Calculated properties

crystal, case, theory, remark, segregation energy from a substitutional site in bulk TiN (negative if bound) [eV]
O substituting for N at the Σ13 (510)[001] symmetric tilt grain boundary in rock-salt TiN, "substituting for N 2.5 Å from the boundary plane, one solute atom per 0.91 nm²", r²SCAN, not checked against measurements, -0.44